Computed values

At the r²SCAN+rVV10 level, the reaction O-AlCl2* + H2O → O-AlCl(OH)* + HCl (co-reactant's ligand exchange; following O-H* + AlCl3 → O-AlCl2* + HCl; the grafted Al is bonded to one O and one OH of the surface) on α-cristobalite SiO2(101) with 4.9 single Si-OH groups per nm² (1.63 nm² surface cell) shows a length of the new Al-O bond in the product of 1.73 Å.